DFT results

We ran r²SCAN + spin-orbit coupling on electrons in Ge5Te4Se (space group C2/m) (remark: The undoped crystal's own electrons and holes change the coefficient by 10 μV/K or more up to 10¹⁸ per cm³ at 300 K, up to 10¹⁹ at 600 K and up to 10²⁰ at 900 K, and the second set's often at heavier doping and lower temperature too. Those values, of which some even have their sign reversed, hang on the gap, and on giving electrons and holes the same relaxation time. r2SCAN usually makes a gap too narrow. HSE06 gives these bands a gap of 0.27 eV) and found that its thermopower S with 1e+19 carriers/cm³ at 300 K is -240 uV/K and its thermopower S with 1e+21 carriers/cm³ at 300 K is -63 uV/K. When Cu3Pt2Pd2 (space group C2/m) is calculated with DFT (r2SCAN), the asymmetry parameter η of the Pd EFG tensor is 0.05, the main component V_zz of the EFG tensor at Pt is 0.94 ×10²¹ V/m² and the asymmetry parameter η of the Pt EFG tensor is 0.97. When a Ba_i center in BaZr4P6O24 (space group R-3) (under the most favorable growth conditions for the defect) is calculated with r²SCAN with HSE06 band edges (remark: further charges may be stable), the defect formation energy at mid-gap is -1.28 eV. When an Al_Hf center in ordered Hf0.25Zr0.75O2 (space group P1) (under the most favorable growth conditions for the defect) is calculated with r²SCAN with HSE06 band edges, the formation energy in the +1 charge state with the Fermi level at the valence band maximum is 1.33 eV, the formation energy in the 0 charge state with the Fermi level at the valence band maximum is 2.64 eV and the formation energy in the -1 charge state with the Fermi level at the valence band maximum is 3.75 eV. We ran DFT (r2SCAN) on FeMnY2 (space group R3m) and found that its magnetic transition temperature (MFA) is 1370 K and its asymptotic Curie temperature is -2400 K. When La2Ce2O5Se2 (space group I4/mmm) is calculated with r²SCAN shifted to the HSE06 gap, the direct absorption edge (α = 10 μm⁻¹) is 2.31 eV and the coefficient of direct absorption for 589 nm light is 9.6 per μm. We ran r²SCAN shifted to the HSE06 gap on RaF4 (space group R-3m) and found that its ordinary refractive index at 589 nm is 1.53 and its index of refraction for c-polarized light (589 nm) is 3.92. When AuAlS2 (space group P63/mmc) is calculated with r²SCAN + spin-orbit coupling, the intrinsic carrier concentration at 900 K is 1.4e+15 cm⁻³. We ran DFT (r2SCAN) on the 197Au Mössbauer spectrum of AuLaSrSi3 (space group Fmmm) and found that its Au Mössbauer ΔE_Q is 3.52 mm/s, its main component V_zz of the EFG tensor at Au is 33.2 ×10²¹ V/m² and its asymmetry parameter η of the Au EFG tensor is 0.04. When I41md TaP(001) on Fm-3m GeTe(100) is calculated with r²SCAN+rVV10, the interfacial dipole shift is 0.20 eV. We ran DFT (r2SCAN) on WMnAl (space group I4mm) and found that its Mn-projected spin moment magnitude from a calculation with spin-orbit coupling is 0.56 μ_B. We ran DFT (r2SCAN) on SrIr3B2 (space group P6/mmm) and found that its main component V_zz of the EFG tensor at Ir is 8.26 ×10²¹ V/m² and its asymmetry parameter η of the Ir EFG tensor is 0.34. We ran DFT (r2SCAN) on ZnAuCu6 (space group P-6m2) and found that its main component V_zz of the EFG tensor at Au is 4.24 ×10²¹ V/m², its asymmetry parameter η of the Au EFG tensor is 0.00, its magnitude of the Au quadrupole coupling constant is 56.1 MHz and its frequency of the uppermost Au NQR line is 28.1 MHz. When Ir2Ta5Ti (space group P-4m2) is calculated with DFT (r2SCAN), the main component V_zz of the EFG tensor at Ir is 3.75 ×10²¹ V/m² and the asymmetry parameter η of the Ir EFG tensor is 0.83. When a Mn_Li center in ReBa2LiN4 (space group P2_1/m) (under the most favorable growth conditions for the defect) is calculated with r²SCAN with HSE06 band edges (remark: further charges may be stable), the formation energy in the 0 charge state with the Fermi level at the valence band maximum is 0.57 eV. When LiVO2(TeO3) (space group P212121) is calculated with DFT (r2SCAN), the Li rms displacement from equilibrium along a, ⟨u_a²⟩^(1/2), at 298 K is 0.119 angstrom, the Li rms displacement from equilibrium along b, ⟨u_b²⟩^(1/2), at 298 K is 0.123 angstrom, the rms displacement of Li along c at 298 K is 0.153 angstrom, the V rms displacement from equilibrium along a, ⟨u_a²⟩^(1/2), at 298 K is 0.079 angstrom, the V rms displacement from equilibrium along b, ⟨u_b²⟩^(1/2), at 298 K is 0.082 angstrom and the rms displacement of V along c at 298 K is 0.083 angstrom. We ran DFT (r2SCAN) on Ba2IrAuGe (space group P4/nmm) and found that its main component V_zz of the EFG tensor at Ir is -0.32 ×10²¹ V/m², its asymmetry parameter η of the Ir EFG tensor is 0.00, its magnitude of the Ir quadrupole coupling constant is 6.24 MHz, its frequency of the uppermost Ir NQR line is 3.12 MHz, its main component V_zz of the EFG tensor at Au is -24.5 ×10²¹ V/m² and its asymmetry parameter η of the Au EFG tensor is 0.00. When electrons in Cu2AlBSe4 (space group I-4) is calculated with HSE06 + spin-orbit coupling, the thermopower S with 1e+18 carriers/cm³ at 900 K is -636 uV/K, the thermopower S with 1e+19 carriers/cm³ at 900 K is -440 uV/K, the thermopower S with 1e+20 carriers/cm³ at 900 K is -262 uV/K and the thermopower S with 1e+21 carriers/cm³ at 900 K is -131 uV/K. When Zn2Rh2CoFeTa2 (space group P-4m2) is calculated with r²SCAN + spin-orbit coupling, the μ_orb of Fe (spins ∥ c) is 0.050 μ_B and the Fe orbital moment for magnetization along the a axis is 0.039 μ_B. When PtCrTi2 (space group P4/mmm) is calculated with DFT (r2SCAN), the main component V_zz of the EFG tensor at Pt is -25.4 ×10²¹ V/m² and the asymmetry parameter η of the Pt EFG tensor is 0.00. When the 197Au Mössbauer spectrum of AuPd6W (space group P4/mmm) is calculated with DFT (r2SCAN), the Au Mössbauer ΔE_Q is 0.66 mm/s, the main component V_zz of the EFG tensor at Au is 6.22 ×10²¹ V/m² and the asymmetry parameter η of the Au EFG tensor is 0.00. When a Rb_i center in RbHSO4 (space group Pc) (under the most favorable growth conditions for the defect) is calculated with r²SCAN with HSE06 band edges (remark: further charges may be stable), the formation energy in the +1 charge state with the Fermi level at the valence band maximum is -1.11 eV. We ran r²SCAN+rVV10 shifted to the HSE06 gap on TlRb3Te4 (space group Immm) and found that its direct absorption edge (α = 10 μm⁻¹) is 2.07 eV and its coefficient of direct absorption for 589 nm light is 15 per μm. When FeAgCa2O3Se (space group P4/nmm) is calculated with r²SCAN + spin-orbit coupling, the μ_orb of Fe (spins ∥ c) is 0.016 μ_B and the Fe orbital moment for magnetization along [110] is 0.017 μ_B.